Calculated properties

| compound | space group | case | theory | remark | result |
|---|---|---|---|---|---|
| tetragonal ordered In0.5Al0.5P | No. 115 | Pt_i | r²SCAN with HSE06 band edges | a lower state may be missing; spin-orbit coupling matters here, and is left out; less sure for a partly filled d or f shell | (+1/0) CTL above the VBM 0.55 eV; (+1/0) CTL below the CBM 1.72 eV |
| monoclinic YAl3N4 | No. 8 | Be_Y, an ordered alloy | DD-RSH-CAM | this method missed its lab check | (+1/−1) CTL above the VBM 1.95 eV; (+1/−1) CTL below the CBM 2.30 eV |
| ferroelectric LiTaO3 | No. 161 | Nb_Li | G₀W₀@r²SCAN + r²SCAN relaxation energies | less sure for a partly filled d or f shell; a charge may not be stable; the host's gap is unsure; not converged with the cell's size; not checked against measurements | (+3/+2) CTL above the VBM 4.29 eV; (+2/+1) CTL above the VBM 4.54 eV; (−1/−2) CTL above the VBM 4.89 eV |
| zinc-blende SiGe | F-43m | Fe on Si's site, an ordered alloy, in its lowest form at each charge | HSE06 hybrid DFT | the spin is unsure; not checked against measurements | (0/−1) CTL above the VBM 0.19 eV; ∂(ε(0/-1) − E_VBM)/∂P 3 meV/GPa; linear pressure coefficient of E_CBM − ε(0/-1) -21 meV/GPa |
| bixbyite Dy2O3 | - | Cr_Dy, on the 8a site with 6 O neighbours at a mean 2.28 Å | r²SCAN with HSE06 band edges | less sure for a partly filled d or f shell; the carriers may be the host's own; a charge may not be stable; the host's gap may be too narrow; this method missed its lab check | (+3/+2) CTL above the VBM 0.60 eV; (+3/+2) CTL below the CBM 4.85 eV |
| rhombohedral MoS2 | - | Br_S, on the 3a site with 3 Mo neighbours at a mean 2.40 Å | r²SCAN+rVV10 with HSE06 band edges | this method missed its lab check | (+1/0) CTL above the VBM 0.97 eV; (+1/0) CTL below the CBM 0.46 eV |
| h-BN (monolayer, free-standing), defect: Ru_N | - | - | rev-vdW-DF2 | such values missed their lab check | (+1/0) CTL above the VBM -0.06 eV; ε(+1/0) vs. vacuum -6.03 eV; (0/−1) CTL above the VBM 2.74 eV; ε(0/-1) vs. vacuum -3.23 eV |
| monoclinic HfO2 | No. 14 | nearest-neighbor N_O–V_O pair, on the O site with 4 Hf neighbours at a mean 2.20 Å and the O site with 3 Hf neighbours at a mean 2.08 Å, net spin 1 μB at charge 0 and 0 μB at charge -1, in a metastable form at charge -1 | HISS | this method missed its lab check | (0/−1) CTL above the VBM 5.18 eV; (0/−1) CTL below the CBM 1.40 eV |
| cubic ordered Mg0.25Zn0.75Se | No. 215 | P_Mg, an ordered alloy | G₀W₀@r²SCAN + r²SCAN relaxation energies | an unsure finite-size correction; a charge may not be stable; the host's gap may be too narrow; not converged with the cell's size; not checked against measurements | (+3/+2) CTL above the VBM 0.73 eV |
| cubic ordered Ga0.875Al0.125As | No. 216 | Ti_Ga, an ordered alloy, on the 24g site with 4 As neighbours at a mean 2.46 Å | HSE06 hybrid DFT | spin-orbit coupling matters here, and is left out; less sure for a partly filled d or f shell; this method missed its lab check | (+1/0) CTL above the VBM 0.32 eV; (+1/0) CTL below the CBM 1.16 eV; (0/−1) CTL above the VBM 1.27 eV; (0/−1) CTL below the CBM 0.21 eV |
| 4H-SiC | P63mc | Fe on Si's site, on the hexagonal site of Si, net spin 5 μB at charge -1 and 4 μB at charge -2 | HSE06 hybrid DFT | - | (−1/−2) CTL above the VBM 2.85 eV; (−1/−2) CTL below the CBM 0.29 eV |
| beta-Si3N4 | - | nearest-neighbor O_N–H_i pair, on the N site with 3 Si neighbours at a mean 1.73 Å, net spin 1 μB at charge -1 and 0 μB at charge -2, in a metastable form at charge -2 | HISS | one charge is never the lowest (negative U); the pair isn't bound at some charges; this method missed its lab check | (−1/−2) CTL above the VBM 6.07 eV; (−1/−2) CTL below the CBM 0.55 eV |
| a-Ga-Zn-O (Ga:Zn = 1:5) containing an O_i defect | - | at a site where it rests at charge 0 as a peroxide ion, with O bonded to Zn at 1.93 Å, Zn at 2.08 Å, and O bonded to Zn at 1.94 Å, Zn at 1.98 Å | DD-PBE0 | a learned potential made the glass; not checked against measurements, and a related check on crystals missed; a single hole may be bound too weakly; one site in one model; includes a lasting rearrangement of the glass; a lower form of another sort isn't counted | (−1/−2) CTL above the VBM 1.07 eV |
| tetragonal ordered Mg0.5Zn0.5Se | No. 115 | Ta_i, an ordered alloy | r²SCAN+rVV10 with HSE06 band edges | a lower state may be missing; spin-orbit coupling matters here, and is left out; less sure for a partly filled d or f shell; the host's gap may be too narrow | (+2/+1) CTL above the VBM 2.03 eV; (+2/+1) CTL below the CBM 0.91 eV; (+1/0) CTL above the VBM 2.56 eV; (+1/0) CTL below the CBM 0.38 eV |
| cubic GaP | - | V_P, net spin 1 μB at charge -2 and 0 μB at charge -3 | HISS | one charge is never the lowest (negative U); the same atoms are lower as another defect; this method missed its lab check | (−2/−3) CTL above the VBM 1.54 eV; (−2/−3) CTL below the CBM 1.00 eV |
| rhombohedral BaTiO3 | No. 160 | Pd_i | DD-RSH-CAM | a lower state may be missing; less sure for a partly filled d or f shell; this method missed its lab check | (+4/+2) CTL above the VBM 0.91 eV; (+4/+2) CTL below the CBM 4.28 eV |
| zinc-blende InP | F-43m | Sb on In's site, in its lowest form at each charge | HSE06 hybrid DFT | - | (+1/0) CTL above the VBM 1.16 eV; ∂(ε(+1/0) − E_VBM)/∂P 24 meV/GPa; linear pressure coefficient of E_CBM − ε(+1/0) 65 meV/GPa |
| additional nickel atom in the amorphous La2O3 matrix | - | mean over cells' lowest sites | r²SCAN+rVV10 on r²SCAN geometries | not checked against measurements; a learned potential made the glass; charge or spin leaves the guest in some cells | (+1/0) CTL above the VBM 2.46 eV |
| alpha-quartz SiO2 | P3221 | N on O's site next to interstitial Li, net spin 1 μB at charge +1 and 0 μB at charge 0 | r2SCAN meta-GGA | this method missed its lab check | (+1/0) CTL above the VBM 1.52 eV; (+1/0) CTL below the CBM 5.08 eV |
| wurtzite AlN | - | Al_N, net spin 2 μB at charge +2 and 3 μB at charge +1 | DD-r²SCAN | - | (+2/+1) CTL above the VBM 3.20 eV; (+2/+1) CTL below the CBM 3.45 eV |
| additional molybdenum atom in the amorphous ZrO2 matrix | - | mean over cells' lowest sites | r2SCAN meta-GGA | not checked against measurements; a learned potential made the glass | (+6/+5) CTL above the VBM 1.17 eV; (+5/+4) CTL above the VBM 1.64 eV; (+4/+3) CTL above the VBM 2.31 eV |
| monoclinic Ga2O3 | - | nearest-neighbor S_O–V_Ga pair, on the Ga site with 4 O neighbours at a mean 1.84 Å and the O site with 3 Ga neighbours at a mean 1.87 Å, net spin 1 μB at charge +2 and 0 μB at charge +1, in a metastable form at charge +1 | DD-r²SCAN | it has rearranged away from the named sites; one charge is never the lowest (negative U); the same atoms are lower as another defect | (+2/+1) CTL above the VBM 3.85 eV; (+2/+1) CTL below the CBM 1.69 eV |
| zinc-blende GaAs | - | Ta_i, in its lowest form at each charge | HSE06 hybrid DFT | - | (+2/+1) CTL above the VBM 0.89 eV; ∂(ε(+2/+1) − E_VBM)/∂P -17 meV/GPa; linear pressure coefficient of E_CBM − ε(+2/+1) 134 meV/GPa |
| additional gold atom in the amorphous SiO2 matrix | - | mean over cells' lowest sites | r2SCAN meta-GGA | not checked against measurements; a learned potential made the glass; inside a band | (+2/+1) CTL above the VBM -0.68 eV |
| wurtzite ZnO | - | nearest-neighbor In_Zn–V_Zn pair, in its lowest form at each charge | HSEsol | not checked against measurements | (+1/0) CTL above the VBM 0.36 eV; ∂(ε(+1/0) − E_VBM)/∂P -21 meV/GPa; linear pressure coefficient of E_CBM − ε(+1/0) 35 meV/GPa |
| an extra Pt atom in amorphous HfO2 | - | mean over cells' lowest sites | PBEsol on r²SCAN geometries | not checked against measurements; a learned potential made the glass | (+4/+2) CTL above the VBM 0.51 eV; (+2/0) CTL above the VBM 1.69 eV; (0/−1) CTL above the VBM 3.35 eV |
| MgZn7Se8 | F-43m | Ge on Se's site, an ordered alloy, on the 16e site with 4 Zn neighbours at a mean 2.47 Å | G₀W₀@r²SCAN + r²SCAN relaxation energies | may be too deep; the host's gap may be too narrow; not converged with the cell's size; not checked against measurements | (+2/+1) CTL above the VBM 0.75 eV |
| diamond cubic Si | No. 227 | nearest-neighbor Au_Si–Bi_Si pair, net spin 3 μB at charge +1 and 2 μB at charge 0, in a metastable form at charge 0 | DD-r²SCAN | the spin is unsure | (+1/0) CTL above the VBM 0.24 eV; (+1/0) CTL below the CBM 0.91 eV |
| cubic ordered In0.75Al0.25As | No. 215 | Nb_In, an ordered alloy | DD-RSH-CAM | spin-orbit coupling matters here, and is left out; less sure for a partly filled d or f shell | (+1/0) CTL above the VBM 0.53 eV; (+1/0) CTL below the CBM 0.63 eV |
| alpha-Al2O3 | No. 167 | Tc_Al, net spin 3 μB at charge +1 and 2 μB at charge 0 | HSE06 hybrid DFT | - | (+1/0) CTL above the VBM 3.96 eV; (+1/0) CTL below the CBM 4.15 eV |
| rhombohedral LaAlO3 | - | nearest-neighbor F_O–Sr_La pair, in its lowest form at each charge | HSE06 hybrid DFT | not checked against measurements | (+1/0) CTL above the VBM 0.09 eV |
| a-Ga-Zn-O (Ga:Zn = 1:2) containing an O_i defect | - | at a site where it rests at charge 0 as a peroxide ion, with O bonded to Zn at 1.97 Å, Zn at 2.04 Å, Zn at 2.20 Å, and O bonded to Zn at 2.01 Å, Ga at 2.20 Å, Zn at 2.50 Å | HSE06 hybrid DFT | a learned potential made the glass; not checked against measurements, and a related check on crystals missed; one site in one model | (0/−2) CTL above the VBM 1.70 eV |